Simulation summary

Task: estimate the LAK on r²SCAN geometries result for an H atom (neighbours Zn at 1.58 Å (which has 3 O); nearest O at 2.69 and 2.85 Å) at an O vacancy holding one H (charge -1; as H on metal; the missing O was bonded to 2 In and 2 Zn; nearest metals Zn at 2.1 Å, In at 2.2 Å, In at 2.3 Å, Zn at 2.8 Å and Zn at 3.0 Å) in amorphous In-Zn oxide (In:Zn = 1:3) (remark: such values missed their lab check, which had only other elements; a learned potential made the glass; it may ionize in a larger cell; metals trap two of the electrons, and in HSE06 such forms are almost never as stable as charge +1).
Answer: C_Q(²H) 0.067 MHz and electric-field-gradient (EFG) asymmetry η 0.06

Q: What does HSE06 on r²SCAN geometries give for an H atom (neighbours Ga at 1.59 Å (which has 3 O), Zn at 1.84 Å (4 O); nearest O at 2.49 and 2.59 Å) at an O vacancy with one H 3.4 Å away (charge -1; as H on metal; the missing O was bonded to 2 Ga and 2 Zn; the metals nearest to the vacant site are Zn at 1.3 Å, Zn at 1.6 Å, Ga at 2.3 Å, In at 2.8 Å and Ga at 3.2 Å) in non-crystalline InGaZnO4 formed by cooling at 3 kelvin per picosecond (remark: such values missed their lab check, which had only other elements; a learned potential made the glass; it may ionize in a larger cell; metals trap two of the electrons, and in HSE06 such forms are almost never as stable as charge +1)?
A: The C_Q(²H) is 0.088 MHz and the electric-field-gradient (EFG) asymmetry η is 0.05.

Task: estimate the HSE06 on r²SCAN geometries result for an H atom (of a hydroxyl; nearest O at 0.973 and 1.98 Å; its O has Zn at 1.93 Å (which has 4 O), Ga at 1.94 Å (6 O)) at interstitial H (charge -1; as a hydroxyl; nearest metals Zn at 2.3 Å, Ga at 2.4 Å, Zn at 2.9 Å, Ga at 2.9 Å and Ga at 3.1 Å) in amorphous gallium-zinc oxide (2:1 Ga:Zn) (remark: such values missed their lab check, which had only other elements; a learned potential made the glass; metals trap two of the electrons; includes a lasting rearrangement of the glass).
Answer: C_Q(²H) 0.272 MHz and electric-field-gradient (EFG) asymmetry η 0.08

Task: estimate the LAK on r²SCAN geometries result for an H atom (neighbours Zn at 1.64 Å (which has 3 O), Zn at 1.89 Å (3 O); nearest O at 2.58 and 2.69 Å) at an O vacancy holding one H (charge -1; as H on metal; the missing O was bonded to 1 In, 1 Ga and 2 Zn; nearest metals Zn at 1.6 Å, Ga at 1.7 Å, Zn at 2.0 Å, In at 2.6 Å and Zn at 3.2 Å) in amorphous indium gallium zinc oxide with an atomic ratio of In:Ga:Zn = 4:2:3 (remark: such values missed their lab check, which had only other elements; a learned potential made the glass; it may ionize in a larger cell; metals trap two of the electrons, and in HSE06 such forms are almost never as stable as charge +1).
Answer: C_Q(²H) 0.053 MHz and electric-field-gradient (EFG) asymmetry η 0.32

Q: What does HSE06 on r²SCAN geometries give for an H atom (neighbours Ga at 1.57 Å (which has 4 O); nearest O at 2.60 and 2.63 Å) at an O vacancy holding two H (charge +2; as one H on metal and a hydroxyl; the missing O was bonded to 3 Ga; nearest metals Ga at 1.8 Å, Ga at 2.3 Å, Ga at 2.7 Å, Ga at 3.0 Å and Ga at 3.0 Å) in amorphous indium-gallium oxide (1:2 In:Ga) (remark: such values missed their lab check, which had only other elements; a learned potential made the glass)?
A: The C_Q(²H) is 0.074 MHz and the electric-field-gradient (EFG) asymmetry η is 0.09.

Task: estimate the r2SCAN result for an H atom (neighbours Zn at 1.78 Å (which has 5 O), In at 1.92 Å (6 O); nearest O at 2.50 and 2.57 Å) at interstitial H (charge -1; as H on metal; nearest metals Zn at 1.8 Å, In at 1.9 Å, In at 2.9 Å, In at 3.3 Å and In at 3.4 Å) in amorphous In-Ga-Zn oxide (In:Ga:Zn = 10:1:1) (remark: such values missed their lab check, which had only other elements; a learned potential made the glass; the structure isn't a minimum in HSE06; usually not the lowest form at this charge).
Answer: C_Q(²H) 0.038 MHz and electric-field-gradient (EFG) asymmetry η 0.56

Q: What does LAK on r²SCAN geometries give for an H atom (neighbours Ga at 1.63 Å (which has 4 O), Ga at 1.65 Å (4 O); nearest O at 2.38 and 2.38 Å) at interstitial H (charge -1; as H on metal; nearest metals Ga at 1.6 Å, Ga at 1.6 Å, Ga at 2.9 Å, Ga at 3.0 Å and Ga at 3.3 Å) in amorphous gallium-zinc oxide (5:1 Ga:Zn) (remark: such values missed their lab check, which had only other elements; a learned potential made the glass; usually not the lowest form at this charge)?
A: The C_Q(²H) is 0.129 MHz and the electric-field-gradient (EFG) asymmetry η is 0.03.

Q: What does LAK on r²SCAN geometries give for an H atom (of a hydroxyl; nearest O at 0.970 and 2.24 Å; its O has Ga at 1.94 Å (which has 5 O), In at 2.32 Å (6 O), In at 2.59 Å (5 O)) at interstitial H (charge -1; as a hydroxyl; nearest metals Ga at 2.3 Å, Ga at 2.6 Å, In at 2.6 Å, In at 2.9 Å and Ga at 3.1 Å) in amorphous indium-gallium oxide (1:1 In:Ga) (remark: such values missed their lab check, which had only other elements; a learned potential made the glass; metals trap two of the electrons, and in HSE06 such forms are almost never as stable as charge +1; includes a lasting rearrangement of the glass)?
A: The C_Q(²H) is 0.291 MHz and the electric-field-gradient (EFG) asymmetry η is 0.03.

Task: estimate the HSE06 on r²SCAN geometries result for an H atom (neighbours Ga at 1.57 Å (which has 3 O), In at 2.15 Å (5 O); nearest O at 2.62 and 2.65 Å) at an O vacancy holding one H (charge -1; as H on metal; the missing O was bonded to 1 In and 2 Ga; nearest metals Ga at 1.8 Å, In at 2.4 Å, Ga at 2.8 Å, In at 3.4 Å and Ga at 3.5 Å) in amorphous indium gallium zinc oxide with an atomic ratio of In:Ga:Zn = 3:2:1 (remark: such values missed their lab check, which had only other elements; a learned potential made the glass; it may ionize in a larger cell; metals trap two of the electrons, and in HSE06 such forms are almost never as stable as charge +1).
Answer: C_Q(²H) 0.079 MHz and electric-field-gradient (EFG) asymmetry η 0.20

Q: What does HSE06 on r²SCAN geometries give for an H atom (neighbours Zn at 1.65 Å (which has 4 O); nearest O at 2.48 and 2.65 Å; H at 1.49 Å) at two interstitial H from a split H2 (charge 0; as one H on metal and a hydroxyl; the metals nearest to either H are Zn at 1.6 Å, Zn at 2.4 Å, In at 2.5 Å, Zn at 2.6 Å and In at 2.7 Å) in amorphous indium-zinc oxide (2:1 In:Zn) (remark: such values missed their lab check, which had only other elements; a learned potential made the glass)?
A: The C_Q(²H) is 0.043 MHz and the electric-field-gradient (EFG) asymmetry η is 0.36.

Q: What does HSE06 on r²SCAN geometries give for an H atom (neighbours Ga at 1.66 Å (which has 4 O), Ga at 1.75 Å (4 O); nearest O at 2.35 and 2.40 Å) at an O vacancy with one H 3.9 Å away (charge -1; as H on metal; the missing O was bonded to 1 In, 2 Ga and 1 Zn; the metals nearest to the vacant site are Ga at 1.8 Å, In at 2.0 Å, In at 2.2 Å, Zn at 2.5 Å and In at 3.2 Å) in amorphous indium gallium zinc oxide with an atomic ratio of In:Ga:Zn = 1:2:1 (remark: such values missed their lab check, which had only other elements; a learned potential made the glass; the structure isn't a minimum in HSE06; metals trap two of the electrons, and in HSE06 such forms are almost never as stable as charge +1)?
A: The C_Q(²H) is 0.092 MHz and the electric-field-gradient (EFG) asymmetry η is 0.12.

Task: estimate the HSE06 on r²SCAN geometries result for an H atom (neighbours In at 1.80 Å (which has 5 O), In at 2.29 Å (4 O); nearest O at 2.74 and 2.77 Å) at an O vacancy holding one H (charge -1; as H on metal; the missing O was bonded to 4 In; nearest metals In at 1.9 Å, In at 1.9 Å, In at 2.2 Å, In at 2.7 Å and In at 3.9 Å) in amorphous indium gallium zinc oxide with an atomic ratio of In:Ga:Zn = 4:1:1 (remark: such values missed their lab check, which had only other elements; a learned potential made the glass; it may ionize in a larger cell; metals trap two of the electrons, and in HSE06 such forms are almost never as stable as charge +1).
Answer: C_Q(²H) 0.049 MHz and electric-field-gradient (EFG) asymmetry η 0.22

Q: What does r2SCAN give for an H atom (neighbours In at 1.89 Å (which has 4 O), In at 2.09 Å (5 O); nearest O at 2.65 and 2.69 Å) at an O vacancy holding two H (charge +2; as one H on metal and a hydroxyl; the missing O was bonded to 4 In; nearest metals In at 2.2 Å, In at 2.2 Å, In at 2.5 Å, Zn at 3.0 Å and In at 3.1 Å) in amorphous indium gallium zinc oxide with an atomic ratio of In:Ga:Zn = 2:1:3 (remark: such values missed their lab check, which had only other elements; a learned potential made the glass; includes a lasting rearrangement of the glass)?
A: The C_Q(²H) is 0.051 MHz and the electric-field-gradient (EFG) asymmetry η is 0.07.

Q: What does r2SCAN give for an H atom (neighbours Zn at 1.63 Å (which has 3 O), Zn at 1.77 Å (4 O); nearest O at 2.57 and 2.66 Å) at an O vacancy holding two H (charge 0; as two H on metals; the missing O was bonded to 4 Zn; nearest metals Zn at 2.0 Å, Zn at 2.1 Å, Zn at 2.4 Å, Zn at 2.8 Å and Zn at 2.9 Å) in amorphous gallium-zinc oxide (1:5 Ga:Zn) (remark: such values missed their lab check, which had only other elements; a learned potential made the glass; includes a lasting rearrangement of the glass; the sign means little, as η is near 1)?
A: The C_Q(²H) is 0.045 MHz and the electric-field-gradient (EFG) asymmetry η is 0.89.

Q: What does LAK on r²SCAN geometries give for an H atom (neighbours In at 1.78 Å (which has 4 O), In at 2.00 Å (4 O); nearest O at 2.22 and 2.64 Å) at interstitial H (charge -1; as H on metal; nearest metals In at 1.8 Å, In at 2.0 Å, Ga at 2.4 Å, Ga at 3.3 Å and Ga at 3.6 Å) in amorphous indium-gallium oxide (2:1 In:Ga) (remark: such values missed their lab check, which had only other elements; a learned potential made the glass; usually not the lowest form at this charge)?
A: The C_Q(²H) is 0.050 MHz and the electric-field-gradient (EFG) asymmetry η is 0.81.

Task: estimate the r2SCAN result for an H atom (neighbours Zn at 1.67 Å (which has 3 O), Zn at 1.73 Å (2 O), Zn at 1.93 Å (3 O); nearest O at 2.52 and 2.67 Å) at interstitial H (charge -1; as H on metal; nearest metals Zn at 1.7 Å, Zn at 1.7 Å, Zn at 1.9 Å, Zn at 3.1 Å and Zn at 3.2 Å) in amorphous indium-zinc oxide (1:5 In:Zn) (remark: such values missed their lab check, which had only other elements; a learned potential made the glass; usually not the lowest form at this charge).
Answer: C_Q(²H) -0.048 MHz and electric-field-gradient (EFG) asymmetry η 0.37

Task: estimate the r2SCAN result for an H atom (neighbours Ga at 1.63 Å (which has 4 O), In at 2.06 Å (5 O); nearest O at 2.39 and 2.68 Å) at an O vacancy with one H 2.9 Å away (charge -1; as H on metal; the missing O was bonded to 2 In and 2 Ga; the metals nearest to the vacant site are Zn at 0.9 Å, In at 2.2 Å, In at 2.4 Å, Ga at 2.6 Å and Zn at 3.4 Å) in amorphous indium gallium zinc oxide with an atomic ratio of In:Ga:Zn = 2:3:1 (remark: such values missed their lab check, which had only other elements; a learned potential made the glass; metals trap two of the electrons, and in HSE06 such forms are almost never as stable as charge +1).
Answer: C_Q(²H) 0.058 MHz and electric-field-gradient (EFG) asymmetry η 0.40

Task: estimate the HSE06 on r²SCAN geometries result for an H atom (neighbours Zn at 1.66 Å (which has 3 O), In at 1.92 Å (5 O); nearest O at 2.33 and 2.38 Å) at an O vacancy with one H 4.1 Å away (charge -1; as H on metal; the missing O was bonded to 2 In and 2 Zn; the metals nearest to the vacant site are Zn at 1.6 Å, In at 1.8 Å, In at 2.5 Å, In at 3.1 Å and Zn at 3.3 Å) in amorphous In-Zn oxide (In:Zn = 1:1) (remark: such values missed their lab check, which had only other elements; a learned potential made the glass; metals trap two of the electrons, and in HSE06 such forms are almost never as stable as charge +1).
Answer: C_Q(²H) 0.073 MHz and electric-field-gradient (EFG) asymmetry η 0.24

Q: What does r2SCAN give for an H atom (neighbours Ga at 1.68 Å (which has 3 O), Zn at 1.94 Å (3 O); nearest O at 2.84 and 2.88 Å) at an O vacancy holding one H (charge +1; as H on metal; the missing O was bonded to 1 Ga and 2 Zn; nearest metals Ga at 1.8 Å, Zn at 1.9 Å, Zn at 2.4 Å, Zn at 3.3 Å and Zn at 3.4 Å) in amorphous Ga-Zn oxide (Ga:Zn = 1:2) (remark: such values missed their lab check, which had only other elements; a learned potential made the glass)?
A: The C_Q(²H) is 0.068 MHz and the electric-field-gradient (EFG) asymmetry η is 0.03.

Q: What does r2SCAN give for an H atom (neighbours In at 1.90 Å (which has 5 O), In at 2.38 Å (5 O); nearest O at 2.44 and 2.46 Å; H at 1.48 Å) at two interstitial H from a split H2 (charge 0; as one H on metal and a hydroxyl; the metals nearest to either H are In at 1.9 Å, In at 2.4 Å, Ga at 2.4 Å, In at 2.5 Å and In at 2.9 Å) in amorphous indium-gallium oxide (3:1 In:Ga) (remark: such values missed their lab check, which had only other elements; a learned potential made the glass)?
A: The C_Q(²H) is 0.034 MHz and the electric-field-gradient (EFG) asymmetry η is 0.50.

Task: estimate the r2SCAN result for an H atom (of a hydroxyl; nearest O at 0.968 and 2.17 Å; its O has Zn at 2.10 Å (which has 5 O), In at 2.21 Å (4 O), In at 2.30 Å (6 O)) at interstitial H (charge -1; as a hydroxyl; nearest metals Zn at 2.4 Å, Zn at 2.7 Å, In at 2.7 Å, In at 2.9 Å and In at 2.9 Å) in amorphous indium gallium zinc oxide with an atomic ratio of In:Ga:Zn = 3:1:1 (remark: such values missed their lab check, which had only other elements; a learned potential made the glass; metals trap two of the electrons, and in HSE06 such forms are almost never as stable as charge +1; includes a lasting rearrangement of the glass).
Answer: C_Q(²H) 0.291 MHz and electric-field-gradient (EFG) asymmetry η 0.01

Task: estimate the r2SCAN result for an H atom (neighbours Zn at 1.58 Å (which has 3 O), Zn at 1.89 Å (4 O); nearest O at 2.61 and 2.74 Å) at an O vacancy with one H 2.2 Å away (charge -1; as H on metal; the missing O was bonded to 1 Ga and 3 Zn; the metals nearest to the vacant site are Zn at 1.5 Å, Zn at 1.9 Å, Zn at 2.1 Å, Ga at 2.3 Å and Ga at 3.4 Å) in amorphous gallium-zinc oxide (1:1 Ga:Zn) (remark: such values missed their lab check, which had only other elements; a learned potential made the glass; the structure isn't a minimum in HSE06; metals trap two of the electrons).
Answer: C_Q(²H) 0.062 MHz and electric-field-gradient (EFG) asymmetry η 0.32

Q: What does HSE06 on r²SCAN geometries give for an H atom (neighbours Zn at 1.73 Å (which has 3 O), In at 1.97 Å (5 O); nearest O at 2.64 and 2.91 Å) at interstitial H (charge -1; as H on metal; nearest metals Zn at 1.7 Å, In at 2.0 Å, In at 2.8 Å, Zn at 3.1 Å and Ga at 3.4 Å) in amorphous In-Ga-Zn oxide (In:Ga:Zn = 1:1:2) (remark: such values missed their lab check, which had only other elements; a learned potential made the glass; usually not the lowest form at this charge)?
A: The C_Q(²H) is 0.063 MHz and the electric-field-gradient (EFG) asymmetry η is 0.18.

Q: What does HSE06 on r²SCAN geometries give for an H atom (neighbours Ga at 1.64 Å (which has 5 O), Ga at 2.02 Å (5 O); nearest O at 2.30 and 2.35 Å) at interstitial H (charge -1; as H on metal; nearest metals Ga at 1.6 Å, Ga at 2.0 Å, Ga at 2.7 Å, Ga at 2.9 Å and Ga at 2.9 Å) in amorphous Ga2O3 (remark: such values missed their lab check, which had only other elements; a learned potential made the glass; usually not the lowest form at this charge)?
A: The C_Q(²H) is 0.050 MHz and the electric-field-gradient (EFG) asymmetry η is 0.39.